DFT results

amorphous In-Ga-Zn oxide (In:Ga:Zn = 3:1:1), O atom (bonded to 3 In and 1 Ga; 3.89 Å from the defect) at an O vacancy holding two H (charge 0; as two H on metals; the missing O was bonded to 2 In and 2 Zn; nearest metals Zn at 1.9 Å, In at 2.2 Å, Zn at 2.5 Å, In at 2.5 Å and Zn at 3.0 Å) / LAK on r²SCAN geometries (remark: such values missed their lab check; a learned potential made the glass) / electric quadrupole coupling constant C_Q of the O-17 nucleus -3.26 MHz
amorphous indium-gallium oxide (1:1 In:Ga), O atom (bonded to 3 In; to 3 In and 1 Ga without the defect; 3.00 Å from the defect) at an O vacancy (charge +2; the missing O was bonded to 2 In and 1 Ga; nearest metals Ga at 2.5 Å, In at 2.5 Å, In at 2.6 Å, Ga at 2.7 Å and In at 3.4 Å) / r2SCAN (remark: such values missed their lab check; a learned potential made the glass) / electric quadrupole coupling constant C_Q of the O-17 nucleus -3.02 MHz / quadrupolar asymmetry parameter η_Q 0.62
amorphous gallium-zinc oxide (5:1 Ga:Zn), O atom (bonded to 2 Ga and 2 Zn; 3.64 Å from the defect) at an O vacancy (charge +2; the missing O was bonded to 2 Ga and 2 Zn; nearest metals Ga at 2.2 Å, Ga at 2.4 Å, Zn at 2.5 Å, Zn at 2.7 Å and Ga at 3.0 Å) / r2SCAN (remark: such values missed their lab check; a learned potential made the glass; includes a lasting rearrangement of the glass) / electric quadrupole coupling constant C_Q of the O-17 nucleus 3.68 MHz / quadrupolar asymmetry parameter η_Q 0.07
amorphous phase of InGaZnO₄ (270 K/ps quench), O atom (bonded to 1 Ga and 2 Zn; to 2 Ga and 2 Zn without the defect; 3.38 Å from the defect) at an O vacancy (charge +2; the missing O was bonded to 1 In and 2 Zn; nearest metals Zn at 2.6 Å, Zn at 2.7 Å, In at 3.1 Å, Zn at 3.5 Å and Ga at 3.6 Å) / HSE06 on r²SCAN geometries (remark: such values missed their lab check; a learned potential made the glass; includes a lasting rearrangement of the glass) / electric quadrupole coupling constant C_Q of the O-17 nucleus 4.37 MHz
amorphous indium-zinc oxide (1:3 In:Zn), O atom (bonded to 2 In and 2 Zn; to 3 In and 1 Zn without the defect; 2.83 Å from the defect) at an O vacancy (charge +2; the missing O was bonded to 2 In and 2 Zn; nearest metals In at 1.6 Å, Zn at 2.8 Å, In at 2.8 Å, Zn at 3.2 Å and Zn at 3.2 Å) / HSE06 on r²SCAN geometries (remark: such values missed their lab check; a learned potential made the glass; includes a lasting rearrangement of the glass) / electric quadrupole coupling constant C_Q of the O-17 nucleus 2.47 MHz
amorphous multicomponent oxide with In, Ga and Zn cations in a mole ratio of 3:2:1, O atom (bonded to 2 In, 1 Ga and 1 Zn; 2.43 Å from the defect) at an O vacancy (charge +2; the missing O was bonded to 3 In and 1 Ga; nearest metals Ga at 2.1 Å, In at 2.3 Å, In at 2.4 Å, In at 2.8 Å and Zn at 2.9 Å) / HSE06 on r²SCAN geometries (remark: such values missed their lab check; a learned potential made the glass; includes a lasting rearrangement of the glass; the sign means little, as η is near 1) / electric quadrupole coupling constant C_Q of the O-17 nucleus 3.14 MHz
amorphous multicomponent oxide with In, Ga and Zn cations in a mole ratio of 1:2:1, O atom (bonded to 1 In and 3 Ga; 3.91 Å from the defect) at an O vacancy holding two H (charge 0; as two H on metals; the missing O was bonded to 1 In, 2 Ga and 1 Zn; nearest metals Zn at 1.9 Å, Ga at 2.0 Å, In at 2.2 Å, Ga at 3.0 Å and Ga at 3.2 Å) / LAK on r²SCAN geometries (remark: such values missed their lab check; a learned potential made the glass; includes a lasting rearrangement of the glass) / electric quadrupole coupling constant C_Q of the O-17 nucleus 4.11 MHz
amorphous multicomponent oxide with In, Ga and Zn cations in a mole ratio of 10:1:1, O atom (bonded to 2 In and 1 Ga; 2.66 Å from the defect) at an O vacancy holding two H (charge 0; as two H on metals; the missing O was bonded to 2 In, 1 Ga and 1 Zn; nearest metals Ga at 2.2 Å, Zn at 2.2 Å, In at 2.2 Å, In at 2.3 Å and In at 3.6 Å) / HSE06 on r²SCAN geometries (remark: such values missed their lab check; a learned potential made the glass) / electric quadrupole coupling constant C_Q of the O-17 nucleus 5.65 MHz
amorphous multicomponent oxide with In, Ga and Zn cations in a mole ratio of 3:1:2, O atom (bonded to 3 In and 1 Zn at 1.94 to 2.34 Å), quenched, defect-free, sample ID 7 / r²SCAN with semicore states (remark: such values missed their lab check; a learned potential made the glass) / electric quadrupole coupling constant C_Q of the O-17 nucleus -1.81 MHz
amorphous multicomponent oxide with In, Ga and Zn cations in a mole ratio of 1:3:6, O atom (bonded to 1 In, 1 Ga and 2 Zn; 3.09 Å from the defect) at an O vacancy (charge 0; the missing O was bonded to 1 Ga and 3 Zn; nearest metals Zn at 1.5 Å, Zn at 1.6 Å, Zn at 1.9 Å, Ga at 2.6 Å and Zn at 3.1 Å) / r2SCAN (remark: such values missed their lab check; a learned potential made the glass; includes a lasting rearrangement of the glass) / electric quadrupole coupling constant C_Q of the O-17 nucleus -1.74 MHz / quadrupolar asymmetry parameter η_Q 0.85
amorphous multicomponent oxide with In, Ga and Zn cations in a mole ratio of 1:3:2, O atom (bonded to 1 In, 2 Ga and 1 Zn; 3.22 Å from the defect) at an O vacancy (charge +2; the missing O was bonded to 2 In and 1 Ga; nearest metals Ga at 2.0 Å, Ga at 2.4 Å, In at 2.4 Å, In at 3.0 Å and Ga at 3.0 Å) / HSE06 on r²SCAN geometries (remark: such values missed their lab check; a learned potential made the glass; includes a lasting rearrangement of the glass) / electric quadrupole coupling constant C_Q of the O-17 nucleus -2.20 MHz
amorphous multicomponent oxide with In, Ga and Zn cations in a mole ratio of 2:1:2, O atom (bonded to 2 Ga and 2 Zn; 3.29 Å from the defect) at interstitial H (charge -1; as a hydroxyl; nearest metals Zn at 2.5 Å, In at 2.6 Å, Ga at 2.6 Å, Zn at 2.6 Å and Zn at 2.7 Å) / HSE06 on r²SCAN geometries (remark: such values missed their lab check; a learned potential made the glass; it may ionize in a larger cell; metals trap two of the electrons, and in HSE06 such forms are almost never as stable as charge +1) / electric quadrupole coupling constant C_Q of the O-17 nucleus 4.04 MHz
a-Ga₂O₃, O atom (bonded to 3 Ga; 2.73 Å from the defect) at an O vacancy holding one H (charge +1; as H on metal; the missing O was bonded to 3 Ga; nearest metals Ga at 1.7 Å, Ga at 1.9 Å, Ga at 2.5 Å, Ga at 3.1 Å and Ga at 3.5 Å) / LAK on r²SCAN geometries (remark: such values missed their lab check; a learned potential made the glass) / electric quadrupole coupling constant C_Q of the O-17 nucleus 5.72 MHz
amorphous In-Ga oxide (In:Ga = 3:1), O atom (bonded to 3 In and 1 Ga at 1.91 to 2.36 Å), defect-free, quenched sample 1 / r2SCAN (remark: such values missed their lab check; a learned potential made the glass) / electric quadrupole coupling constant C_Q of the O-17 nucleus 3.60 MHz / quadrupolar asymmetry parameter η_Q 0.58
amorphous In-Ga oxide (In:Ga = 1:5), O atom (bonded to 3 Ga; to 4 Ga without the defect; 3.12 Å from the defect) at an O vacancy (charge +2; the missing O was bonded to 1 In and 3 Ga; nearest metals In at 2.0 Å, Ga at 2.2 Å, Ga at 2.4 Å, Ga at 2.8 Å and Ga at 3.3 Å) / HSE06 on r²SCAN geometries (remark: such values missed their lab check; a learned potential made the glass; includes a lasting rearrangement of the glass; the sign means little, as η is near 1) / electric quadrupole coupling constant C_Q of the O-17 nucleus -4.36 MHz
amorphous multicomponent oxide with In, Ga and Zn cations in a mole ratio of 2:2:1, O atom (bonded to 2 In and 1 Ga at 1.85 to 2.11 Å), quenched, defect-free, sample ID 4 / LAK on r²SCAN geometries (remark: such values missed their lab check; a learned potential made the glass) / electric quadrupole coupling constant C_Q of the O-17 nucleus 4.22 MHz
amorphous multicomponent oxide with In, Ga and Zn cations in a mole ratio of 5:1:6, O atom (bonded to 1 In, 1 Ga and 1 Zn; to 2 In, 1 Ga and 1 Zn without the defect; 2.73 Å from the defect) at interstitial H (charge -1; as a hydroxyl; nearest metals Zn at 2.4 Å, Zn at 2.5 Å, In at 2.7 Å, Zn at 2.9 Å and Zn at 3.3 Å) / r2SCAN (remark: such values missed their lab check; a learned potential made the glass; it may ionize in a larger cell; metals trap two of the electrons, and in HSE06 such forms are almost never as stable as charge +1) / electric quadrupole coupling constant C_Q of the O-17 nucleus 4.54 MHz / quadrupolar asymmetry parameter η_Q 0.32
amorphous multicomponent oxide with In, Ga and Zn cations in a mole ratio of 2:1:1, O atom (bonded to 1 In, 1 Ga and 1 Zn; 2.91 Å from the defect) at an O vacancy holding one H (charge -1; as H on metal; the missing O was bonded to 1 In and 2 Ga; nearest metals Ga at 1.9 Å, In at 2.0 Å, Ga at 2.7 Å, Zn at 3.1 Å and Zn at 3.3 Å) / LAK on r²SCAN geometries (remark: such values missed their lab check; a learned potential made the glass; it may ionize in a larger cell; metals trap two of the electrons, and in HSE06 such forms are almost never as stable as charge +1) / electric quadrupole coupling constant C_Q of the O-17 nucleus 4.94 MHz
amorphous multicomponent oxide with In, Ga and Zn cations in a mole ratio of 2:3:1, O atom (bonded to 1 In, 1 Ga and 1 Zn; 3.53 Å from the defect) at an O vacancy holding one H (charge -1; as H on metal; the missing O was bonded to 2 In and 1 Ga; nearest metals Ga at 1.8 Å, In at 2.2 Å, In at 2.2 Å, Ga at 3.4 Å and In at 3.5 Å) / HSE06 on r²SCAN geometries (remark: such values missed their lab check; a learned potential made the glass; it may ionize in a larger cell; metals trap two of the electrons, and in HSE06 such forms are almost never as stable as charge +1; includes a lasting rearrangement of the glass; the sign means little, as η is near 1) / electric quadrupole coupling constant C_Q of the O-17 nucleus 4.09 MHz
a-In₂O₃, O atom (of a hydroxyl; neighbours In at 2.16 Å (which has 5 O), In at 2.33 Å (5 O), In at 2.34 Å (6 O); H at 0.967 Å; 0.97 Å from the defect) at interstitial H (charge +1; as a hydroxyl; nearest metals In at 2.7 Å, In at 2.7 Å, In at 2.7 Å, In at 2.8 Å and In at 2.9 Å) / HSE06 on r²SCAN geometries (remark: such values missed their lab check; a learned potential made the glass) / electric quadrupole coupling constant C_Q of the O-17 nucleus -6.32 MHz / quadrupolar asymmetry parameter η_Q 0.12
amorphous In-Ga-Zn oxide (In:Ga:Zn = 1:1:2), O atom (bonded to 1 Ga and 2 Zn; 3.25 Å from the defect) at an O vacancy (charge 0; the missing O was bonded to 1 Ga and 2 Zn; nearest metals Ga at 1.5 Å, Zn at 1.6 Å, Zn at 2.0 Å, Zn at 3.5 Å and Zn at 3.6 Å) / LAK on r²SCAN geometries (remark: such values missed their lab check; a learned potential made the glass; the sign means little, as η is near 1) / electric quadrupole coupling constant C_Q of the O-17 nucleus 4.17 MHz
amorphous Ga-Zn oxide (Ga:Zn = 1:5), O atom (bonded to 1 Ga and 3 Zn; 3.22 Å from the defect) at an O vacancy holding two H (charge +2; as one H on metal and a hydroxyl; the missing O was bonded to 4 Zn; nearest metals Zn at 2.1 Å, Zn at 2.2 Å, Zn at 2.3 Å, Zn at 2.8 Å and Zn at 3.7 Å) / r2SCAN (remark: such values missed their lab check; a learned potential made the glass) / electric quadrupole coupling constant C_Q of the O-17 nucleus -2.79 MHz / quadrupolar asymmetry parameter η_Q 0.65
amorphous multicomponent oxide with In, Ga and Zn cations in a mole ratio of 4:1:1, O atom (bonded to 3 In; to 4 In without the defect; 2.93 Å from the defect) at an O vacancy holding one H (charge +1; as H on metal; the missing O was bonded to 2 In and 1 Ga; nearest metals In at 2.0 Å, In at 2.2 Å, Ga at 2.9 Å, In at 3.3 Å and In at 3.9 Å) / r2SCAN (remark: such values missed their lab check; a learned potential made the glass; includes a lasting rearrangement of the glass) / electric quadrupole coupling constant C_Q of the O-17 nucleus 3.89 MHz / quadrupolar asymmetry parameter η_Q 0.28
amorphous indium-gallium oxide (1:2 In:Ga), O atom (bonded to 2 In and 1 Ga at 2.01 to 2.11 Å), quenched, defect-free, sample ID 1 / r²SCAN with semicore states (remark: such values missed their lab check; a learned potential made the glass) / electric quadrupole coupling constant C_Q of the O-17 nucleus 5.14 MHz